DFT results

O-vacancy defect near the interface of an amorphous ZrO2 film on amorphous Al2O3 (interface 2, depth 2.0 Å into a-Al2O3, CN(Al) = 3, CN(Zr) = 1) was studied in TASK (remark: one site in one model; a metastable level in HSE06; includes a wider rearrangement of the stack; not converged with the cell's size; the same calculation in HSE06 missed its lab check), where its (+1/0) charge transition level above the a-ZrO2 VBM equals 3.20 eV.
interstitial H near the interface of amorphous ZrO2 on amorphous SiO2 (0.8 Å into the amorphous SiO2 from interface 1, bonded to 1 O at charge +1, bonded to 1 Zr at charge -1) was studied in HSE06 (remark: one site in one model; a metastable level; includes a wider rearrangement of the stack; the H stays a proton, with its electrons on the stack's own atoms; not converged with the cell's size; this method missed its lab check), where its (0/-1) charge transition level above the a-ZrO2 VBM equals 2.65 eV, its energy from the 0/-1 transition level up to the amorphous ZrO2 CBM equals 2.41 eV, its (0/-1) charge transition level above the a-SiO2 VBM equals 3.42 eV and its energy from the 0/-1 transition level up to the amorphous SiO2 CBM equals 4.05 eV.